1. GeSi<sub>11</sub> (C2), +0.75% shear strain between [100] and [010]: Tersoff (force field) energy difference ΔE with respect to the unstrained lattice 0.247 meV per atom, τ 0.510 GPa
2. ScMnBe<sub>2</sub>Si<sub>2</sub> (P-3m1), at 4 GPa: PBEsol V/N 11.6 A^3/atom